{"compound": "an isolated pair of neutral Ar and Ti atoms", "system": "lowest electronic state found, head-on collision, by centre-of-mass energy", "method": "scalar-relativistic r2SCAN", "remark": "not checked against measurements; r2SCAN's free Ti atom has a configuration that isn't the lowest in CCSD(T)", "minimum approach distance at an energy of 1 eV [angstrom]": 2.148, "minimum approach distance at an energy of 3 eV [angstrom]": 1.885, "minimum approach distance at an energy of 10 eV [angstrom]": 1.573, "minimum approach distance at an energy of 30 eV [angstrom]": 1.276, "minimum approach distance at an energy of 100 eV [angstrom]": 0.950, "minimum approach distance at an energy of 300 eV [angstrom]": 0.715}
{"compound": "benzaldehyde adsorbed on W(110), with half a layer of O in threefold hollows (2×1)", "system": "molecular adsorption, coverage 0.88 nm⁻²", "method": "vdW-DF2", "shortest O(adsorbate)-W(surface) bond length [angstrom]": 2.11}
{"compound": "wurtzite ZnO", "space_group": "P63mc", "system": "Mg on Zn's site next to a vacancy of Zn, charge -1, spin 1/2, about Cs symmetry, nucleus: O with 3 Zn at 2.00 to 2.01 Å, with the most spin", "method": "HSE06 hybrid DFT", "isotropic hyperfine interaction with the oxygen-17 nucleus [MHz]": -55.7, "¹⁷O axial hyperfine parameter b with A∥ = a + 2b [MHz]": -125, "e²qQ/h for ¹⁷O [MHz]": -13.1, "asymmetry parameter η": 0.01, "integrated spin magnetization in the atom's Voronoi volume [electrons]": 0.853, "integrated s spin density inside the atomic PAW sphere [electrons]": 0.013}
{"compound": "Ir(111), with a quarter layer of O in fcc hollows (2×2)", "system": "C atom (bonded to 2 F, and to Ir of the surface) of intact adsorbed CF2, coverage 0.98 per nm²", "method": "r2SCAN ΔSCF on r2SCAN+rVV10 geometries", "remark": "its lab check passed, but had no case like this; at best metastable, as a reacted form is lower", "Fermi-referenced C 1s XPS binding energy calibrated to a single measured peak [eV]": 287.68}
{"compound": "pyridine adsorbed on Si0.5Ge0.5(100), with OH on each dimer's Si and H on its Ge, on alternate sides of the row", "system": "molecular adsorption, coverage 0.82 nm⁻²", "method": "r2SCAN+rVV10", "remark": "not checked against measurements; one random arrangement of the alloy", "energy of adsorption, negative when adsorption is favorable [eV]": -0.79}
{"compound": "wurtzite aluminum nitride", "space_group": "#186", "system": "Cl_{N} defect, isotropic average, charge-neutral defect, Cl displaced from the lattice site after relaxation", "method": "PBEsol (partly with r2SCAN force constants) + T-matrix and Boltzmann transport", "remark": "the same calculation in r2SCAN missed its lab check; the change in the bonds probably reaches beyond the atoms calculated; rough, as it's largely extrapolated to long waves", "phonon thermal conductivity at 300 K and a defect density of 1 × 10²¹ cm⁻³ [W m⁻¹ K⁻¹]": 23.3}
{"compound": "indium-doped wurtzite AlN (4.17% of cation sites)", "system": "zero stress, one Al46In2N48 special quasirandom structure (SQS), single-domain", "method": "r2SCAN+rVV10", "remark": "this method missed its lab check", "piezoelectric strain constant d33 [pm/V]": 5.1, "piezoelectric strain constant d31 [pm/V]": -2.1, "piezoelectric strain constant d15 [pm/V]": -2.8, "effective thin-film piezoelectric constant d33,f, clamped in plane, along c [pm/V]": 3.87}
{"compound": "amorphous oxide with a metal composition of In:Ga:Zn = 2:2:1", "system": "H atom (of a hydroxyl; nearest O at 0.992 and 1.74 Å; its O has Ga at 2.06 Å (which has 5 O), Zn at 2.09 Å (5 O), Zn at 2.10 Å (4 O)) at interstitial H (charge -1; as a hydroxyl; nearest metals Zn at 2.5 Å, Ga at 2.5 Å, In at 2.8 Å, Zn at 2.8 Å and In at 3.0 Å)", "method": "LAK on r2SCAN geometries", "remark": "such values missed their lab check, which had only other elements; a learned potential made the glass; metals trap two of the electrons, and in HSE06 such forms are almost never as stable as charge +1", "²H quadrupolar coupling constant (C_Q) [MHz]": 0.216, "electric field gradient asymmetry parameter": 0.05}
{"compound": "bare (0001) face of ruthenium", "system": "reaction Hf(OiPr)4 → C12H27HfO4* + H* (by C-H scission; Hf(OiPr)4 = tetraisopropoxohafnium) at a full inhibitor layer of butanethiol (bound by BuSH → C4H9S* + ½ H2; 5.7 per nm²), less one molecule per cell,, cell footprint 1.57 nm², gas pressure set to 10 Pa", "method": "transition-state theory on optB88-vdW//r2SCAN+rVV10", "remark": "not checked against measurements; an unconfirmed saddle; assumes that the H is carried off; with estimated vibrations", "base-10 logarithm of the per-site net rate in s⁻¹ at 150 °C, assuming no competing reactions": -3.1, "base-10 logarithm of the per-site net rate in s⁻¹ at 250 °C, assuming no competing reactions": -3.4, "base-10 logarithm of the per-site net rate in s⁻¹ at 350 °C, assuming no competing reactions": -3.5}
{"compound": "Cl at the Rh(111)/TaN(0001) coincidence interface with Ta-terminated WC-type TaN", "system": "solute on the most open Rh site, one per 1.00 nm², 16:13 cell match, 13.9° rotation, TaN strain 1.5% and 1.5%", "method": "r2SCAN meta-GGA", "remark": "not checked against measurements; an idealized interface, with no sites tried inside the TaN", "energy change on moving the solute from a substitutional site in bulk Rh to the segregation site [eV]": -0.37}
{"compound": "Hf2Co", "space_group": "Fd-3m", "system": "r2SCAN structure", "method": "r2SCAN meta-GGA", "ballistic conductance per unit area across the (001) plane [×10¹⁵ S/m²]": 0.269, "ballistic conductance per unit area across the (110) plane [×10¹⁵ S/m²]": 0.293, "ballistic conductance per unit area across the (111) plane [×10¹⁵ S/m²]": 0.309}
{"compound": "surface reaction Al(CH3CH(CH3)O)Cl2(ads) → AlCl2(ads) + CH3CH(CH3)O(ads) on Al-terminated γ-TiAl(110)", "method": "RPBE//rev-vdW-DF2", "barrier height from the adsorbed reactant to the transition state [eV]": 0.89, "ETS − E(gas-phase reactant) [eV]": -0.59}
{"compound": "the gas-phase reaction RuBr3 + NH3 → RuBr2(NH2) + HBr", "method": "CCSD(T)//PBE0-D3(BJ)", "remark": "not checked against measurements; a ground state's spin is unsure; the program warned about an electronic state", "reaction enthalpy ΔHr at T = 298 K [kJ/mol]": 36.3}
{"compound": "α-quartz SiO2", "space_group": "P3221", "system": "B on Si's site, net spin 2 μB at charge +1 and 1 μB at charge 0, in a metastable form at charge 0", "method": "HSE06 hybrid DFT", "remark": "the same atoms are lower as another defect", "E(0/+) - E_VBM [eV]": 0.41, "E_CBM - E(0/+) [eV]": 7.41}
{"compound": "hydroxylated α-Al2O3(0001), with 15.3 bridging OH per nm²", "system": "surface Al atom (bonded to 5 O; 1.4 Å below the adsorbate-free surface's top heavy atom) beside intact adsorbed BBr3, coverage 0.73 per nm²", "method": "r2SCAN on r2SCAN+rVV10 geometries", "remark": "a bond of the surface opens", "Bader effective charge of aluminum in the ground state [e]": 2.50, "Al Bader charge (core-hole state, incl. hole charge) [e]": 2.96}
{"compound": "Au substituting for Ta in amorphous Ta4N5", "system": "unweighted average over sites", "method": "r2SCAN meta-GGA", "remark": "not checked against measurements; a learned potential made the glass; some hops differ from the host atom's; only 2 sites gave a value; sites were chosen for an easy hop of the host's atom", "binding energy to a neighboring Ta vacancy (positive = attractive) [eV]": -0.83}